Calculated properties

LDA gives ZnGaPS (R3m) (-1% biaxial strain in the (0001) plane) an atomic volume of 19.1 A^3/atom.